| formula | space group | system | functional | remark | result |
|---|---|---|---|---|---|
| triclinic KHSO3 | P-1 | - | MACE-MPA-0 (machine-learned potential) | - | shear modulus (Hill average) 8.79 GPa; Young's modulus (Hill average) 22.42 GPa; Poisson's ratio (Hill average) 0.276; longitudinal speed of sound in a polycrystal 3.622 km/s; transverse speed of sound in a polycrystal 2.016 km/s; elastic Debye temperature 268.8 K |
| cubic silver selenide (Ag2Se) | Pn-3m | - | SOGGA11 | - | shear modulus (Hill average) 7.08 GPa; Young's modulus (Hill average) 19.22 GPa; elastic constant C11 28.71 GPa; elastic constant C12 19.27 GPa; elastic constant C44 9.30 GPa |
| Pb7SnSe8 | Fm-3m | on the lattice of Pb7SnS8 | r2SCAN meta-GGA | - | shear modulus (Hill average) 35.04 GPa; Young's modulus (Hill average) 91.46 GPa; elastic constant C11 199.0 GPa; elastic constant C12 17.72 GPa; elastic constant C44 16.19 GPa; Poisson's ratio (Hill average) 0.305 |
| tetragonal Ag9Cu | P4/m | - | EAM (force field) | - | shear modulus (Hill average) 33.14 GPa; Young's modulus (Hill average) 90.40 GPa; elastic constant C11 145.8 GPa; elastic constant C12 86.49 GPa; elastic constant C13 99.63 GPa; elastic constant C33 133.7 GPa |
| rhombohedral SnCd4Se2Te3 | R3m | - | PET-MAD-S 1.6 (machine-learned potential) | - | shear modulus (Hill average) 24.10 GPa; Young's modulus (Hill average) 62.65 GPa; elastic constant C11 83.18 GPa; elastic constant C12 36.63 GPa; elastic constant C13 37.02 GPa; elastic constant C33 81.81 GPa |
| rhombohedral MnCo2Al4 | R-3m | - | PET-OMat-S (machine-learned potential) | - | shear modulus (Hill average) 79.58 GPa; Young's modulus (Hill average) 200.5 GPa; elastic constant C11 267.9 GPa; elastic constant C12 109.5 GPa; elastic constant C13 61.85 GPa; elastic constant C33 254.5 GPa |
| rhombohedral SrB2S4 | R-3 | - | DFT (PBEsol) | - | shear modulus (Hill average) 10.40 GPa; Young's modulus (Hill average) 27.75 GPa; elastic constant C11 77.64 GPa; elastic constant C12 37.80 GPa; elastic constant C13 11.68 GPa |
| hexagonal Zr2AlO | P6_3/mmc | - | MACE-MPA-0 (machine-learned potential) | doubtful: it relaxed to a cell whose proportions differ from the given one's by over 8% | shear modulus (Hill average) 60.55 GPa; Young's modulus (Hill average) 158.8 GPa; elastic constant C11 212.4 GPa; elastic constant C12 102.8 GPa; elastic constant C13 115.3 GPa; elastic constant C33 175.3 GPa |
| tetragonal PbGeS2 | P4/mmm | - | PET-OMat-S (machine-learned potential) | - | shear modulus (Hill average) 31.10 GPa; Young's modulus (Hill average) 80.07 GPa; elastic constant C11 101.7 GPa; elastic constant C12 64.45 GPa; elastic constant C13 21.84 GPa; elastic constant C33 144.9 GPa |
| tetragonal Hg2BeSTe2 | I-4m2 | - | PET-MAD-S 1.6 (machine-learned potential) | - | shear modulus (Hill average) 20.27 GPa; Young's modulus (Hill average) 53.56 GPa; elastic constant C11 80.34 GPa; elastic constant C12 23.80 GPa; elastic constant C13 42.71 GPa; elastic constant C33 70.70 GPa |
| tetragonal BaLaTe2F | P4/nmm | - | PET-MAD-S 1.6+D3(BJ) (machine-learned potential) | - | shear modulus (Hill average) 23.60 GPa; Young's modulus (Hill average) 59.36 GPa; elastic constant C11 83.34 GPa; elastic constant C12 27.60 GPa; elastic constant C13 24.98 GPa; elastic constant C33 54.03 GPa |
| tetragonal Zr2MnIr2RuAl2 | P-4m2 | - | MACE-MPA-0 (machine-learned potential) | - | shear modulus (Hill average) 77.61 GPa; Young's modulus (Hill average) 204.1 GPa; elastic constant C11 304.0 GPa; elastic constant C12 97.62 GPa; elastic constant C13 150.6 GPa; elastic constant C33 249.9 GPa |